Calculations on AuAg2Br3 (Cmcm, no. 63) with SevenNet-0 (machine-learned potential) (remark: doubtful: it relaxed to a cell whose proportions differ from the given one's by over 8%) yield a formation energy of -0.32 eV atom⁻¹.